DFT results

According to PBEsol + dilute-defect thermodynamics, ZrAl (Cmcm, #63) (0.2 at.% excess Al) (remark: the same calculation in r2SCAN missed its lab check on diffusion in compounds) has an effective activation energy at 300 °C of diffusion by the Al vacancy, formation plus migration (along a) of 4.69 eV, an effective activation energy at 300 °C of diffusion by the Zr vacancy, formation plus migration (along a) of 3.84 eV, an effective activation energy at 300 °C of diffusion by the Al antisite-vacancy pair, formation plus migration (along a) of 3.68 eV, an effective activation energy at 300 °C of diffusion by the Zr antisite-vacancy pair, formation plus migration (along a) of 6.34 eV, an effective activation energy at 300 °C of diffusion by the Al interstitial, formation plus migration (along a) of 2.32 eV and an effective activation energy at 300 °C of diffusion by the Zr interstitial, formation plus migration (along a) of 4.96 eV. According to transition-state theory on HSE06-D3(BJ)//r2SCAN+rVV10, the reaction Hf(NMe2)4 → Hf(NMe2)3* + NMe2* (Hf(NMe2)4 = tetrakis(dimethylamido)hafnium) at a full inhibitor layer of acetic acid (bound by AcOH + OH* → C2H3O2* + H2O; 4.1 per nm²), less one molecule per cell, on amorphous MoO3 with 4.1 OH per nm² (a model of molybdenum's native oxide) (1.46 nm² cell, gas at 10 Pa) (remark: not checked against measurements; from a constrained structure, not a true saddle; its electronic state is in doubt; one patch of a glass that a learned potential made; the reference layer relaxed to a lower form; with estimated vibrations) has a log10 of the rate constant of the reaction from the adsorbed state in s⁻¹ (250 °C) of 6.2. According to HSE06+rVV10 on r2SCAN+rVV10 geometries, one Sb atom on free-standing graphene with a four-atom hole (one C and its three neighbours) whose 6 rim atoms each carry one H (remark: the same calculation in r2SCAN+rVV10 missed its lab check) has a binding energy (at its deepest site, against the free atom, positive if bound) of 0.94 eV, an energy relative to the free atom (at the transition state for passing through) of 0.29 eV, an energy relative to an adatom on the pristine sheet (at its deepest site) of -0.75 eV and an energy relative to an adatom on the pristine sheet (at the transition state for passing through) of 0.49 eV. According to PBEsol ΔSCF on r2SCAN+rVV10 geometries, a surface Ru atom (bonded to 9 Ru, and to N of the adsorbate; 0.2 Å above the adsorbate-free surface's top heavy atom; one of 3 alike) beside intact adsorbed HfCp(NMe2)3 on adsorbate-free Ru(0001) (coverage 0.99 per nm²) (remark: its lab check passed, but had no case like this) has a core-level Ru 3d5/2 binding energy (from the Fermi level, calibrated to one measured line) of 279.83 eV and a core-level Ru 3d5/2 binding-energy shift (relative to the substrate's own line) of -0.16 eV. At the r2SCAN-D4/SMD//B3LYP-D4 level, the aqueous oxidation of the Si-Si bond of Si(SiH3)F2-SiH3 (a cluster model of silicon) by H2O2 with HCl (3 further explicit waters, etchant at 1 mol/L, its parts already together, multistep oxidation) (remark: this method missed its lab check; in ωB97M-V/SMD it lies below a neighboring minimum, so is no barrier from that side) shows a Gibbs energy of the first transition state relative to the separated reactants (Si-O forms and H transfer, 25 °C) of 38.8 kJ/mol. At the r2SCAN+rVV10 level, the etch step (*O)Si(OH)3 + H2O(g) → *OH + Si(OH)4(g) (H2O breaking the last Si-O back bond, with a neighbouring group of the surface as the proton's relay; once the site has reacted with 1 H2O) on low-quartz SiO2 (0001) surface covered with geminal silanols at 9.7 OH groups per nm² (1.44 nm² cell) shows a lower bound on the transition state's imaginary frequency of 319 cm-1. At the r2SCAN+rVV10 level, the anatase polymorph of TiO2 with 1 B and 1 Ta incorporated substitutionally at Ti sites for every 8 formula units (lowest arrangement found, stress-free) (remark: this method missed its lab check; these methods wrongly put other TiO2 phases below rutile) shows an energy relative to the rutile phase of 35.5 meV per formula unit. According to RPBE, interstitial nitrogen at the Σ = 5 (310)[001] symmetrical tilt grain boundary in fluorite-type NiSi2 (one solute atom per 0.92 nm²) (remark: not checked against measurements; the fracture surfaces are metastable; the cut leaves faces that lie above the crystal's plain ones) has a Rice-Wang change in the work of separation per solute atom (negative if embrittling) (solute left where the cleavage finds it) of 0.34 eV. According to DD-r2SCAN, Ti_i in baddeleyite-type hafnium(IV) oxide (net spin 1 μB at charge +3 and 0 μB at charge +2) (remark: the spin is unsure; a lower electronic state was found; such values missed their lab check) has a relaxation energy (charge +3, from the geometry of charge +2) of 0.97 eV, a Huang Rhys factor (charge +3, from the geometry of charge +2) of 28, an effective phonon energy (charge +3, along the +3/+2 configuration coordinate) of 28 meV, a relaxation energy (charge +2, from the geometry of charge +3) of 1.01 eV, a Huang Rhys factor (charge +2, from the geometry of charge +3) of 31 and an effective phonon energy (charge +2, along the +3/+2 configuration coordinate) of 27 meV. According to a collision-limit estimate on PBE0-D3(BJ), the gas-phase reaction Si(SiMe3)(OMe)3 → Si(OMe)3 + SiMe3 (remark: not checked against measurements) has a log10 of an upper bound on the high-pressure rate constant in s⁻¹ (200 °C) of -17.0, a log10 of an upper bound on the high-pressure rate constant in s⁻¹ (300 °C) of -10.7 and a log10 of an upper bound on the high-pressure rate constant in s⁻¹ (400 °C) of -6.2. At the TASK on r2SCAN geometries level, SiGe (F-43m) with In on 3.12% of the Si sites (7.3×10²⁰ cm⁻³) (ordered alloy, periodic array of neutral dopants, at the undoped r2SCAN lattice, no spin-orbit coupling) (remark: the same calculation in HSE06 missed its lab check) shows a calculated change in the band gap on doping (between the host-like band edges) of -0.124 eV. According to RPBE on r2SCAN+rVV10 geometries, 1T-SnS2 monolayer, free-standing, with one top-side S point vacancy and one Mg atom (remark: the same calculation in r2SCAN+rVV10 missed its lab check; a lower state that displaces an atom of the sheet isn't counted) has a binding energy (at its deepest site, against the free atom, positive if bound) of 3.37 eV and an energy relative to an adatom on the pristine sheet (at its deepest site) of -1.63 eV.